Computed values

- BAl₃P₃As (Pmm2, #25): LDA minimum optical phonon frequency ω_min at the Γ point (imaginary modes negative) 80.87 1/cm
- CsGaPH (P3m1, #156): LDA minimum optical phonon frequency ω_min at the Γ point (imaginary modes negative) 76.13 1/cm, mean electronic dielectric constant ε∞ 7.470, orientationally averaged refractive index in the long-wavelength limit 2.733